An isolated [2-1-10] wire in vacuum, 1.54 nm in diameter, of WC [#187] (52-atom W26C26 repeat unit) was studied in RPBE on rescaled r²SCAN geometries (remark: not checked against measurements), where its formation energy per atom relative to the parent bulk crystal at 0 K equals 0.653 eV per atom and its effective surface energy γ_eff at 0 K (excess energy per nominal area) equals 3.80 J/m2. Within r2SCAN meta-GGA, diffusion of the interstitial H along the Σ3 (111)[1-10] symmetric tilt grain boundary in CsCl-type NiAl (remark: not checked against measurements) is found to have a defect segregation energy, E_seg, from the NiAl bulk to the boundary (negative for attraction) of -0.66 eV.